Crystal; Symmetry; System; Theory; Remark; Result
ordered Hf0.8Ti0.2N; C2/m, monoclinic; +1.5% shear strain between [010] and [001]; PBE; -; computed band gap 0.0 eV
KScSn2O6; Amm2, orthorhombic; -; r²SCAN; -; harmonic mean of the directional hole effective masses 1.636 m0
W2Mo2S5Se3; P3m1, trigonal; -; CHGNet 0.3.0+D3(BJ) (machine-learned potential); -; mean atomic volume 18 Å³ per atom
BaVGe3O9; P-6c2, hexagonal; -; PBE+U; -; computed E_g sampled on the k-grid (possibly larger than the full-zone gap, set to 0 when less than 0.1 eV) 1.76 eV
manganese niobate; P4_2/mnm, tetragonal; +0.8% uniaxial strain along [110]; PBEsol; -; average transverse strain -0.119 %
ordered MgS0.25Te0.75; P-4m2, tetragonal; -; HSE06@PBE; -; computed band gap 2.8 eV
SnSi2Ge3; P3m1, trigonal; +0.5% uniaxial strain along [0001]; SevenNet-l3i5 (machine-learned potential); without LO-TO splitting; highest-frequency Γ mode without LO–TO splitting 332 1/cm
ordered PbS0.5Se0.5; R-3m, rhombohedral; +4.5% biaxial strain in the (0001) plane, other dimensions held; TPSS; -; "E_strain 38.44 meV/atom; mean biaxial stress (tension positive) 4.450 GPa"